First-principles data

Formula  Symmetry  Theory  Remark  Heat of formation [eV per atom]
NiPt2CoSi4  No. 6  SevenNet-l3i5 (machine-learned potential)  -  -0.62
W3NbTe8  No. 25  LDA  doubtful: it includes the strain energy of another functional's geometry  -0.18
Zr2LaNaO6  No. 8  WC  doubtful: it includes the strain energy of another functional's geometry  -3.22
LiPd4PBi2  No. 123  PBEsol  -  -0.25
NbTa3  No. 65  PET-MAD-S 1.6 (machine-learned potential)  -  0.00
Pb3CGe2  No. 119  LDA  -  0.81
ZrPbSe3  No. 194  r2SCAN  -  -0.92
InSc4N5  No. 12  LAK  doubtful: it includes the strain energy of another functional's geometry  -1.64
RuPd5Ge3  No. 38  BLYP  doubtful: it includes the strain energy of another functional's geometry  -0.24
RuNi3Si4  Pm  SevenNet-l3i5 (machine-learned potential)  -  -0.54
GaInSb2  No. 156  r2SCAN  -  -0.21
CrW3NbN5  No. 156  MACE-MPA-0 (machine-learned potential)  -  -0.44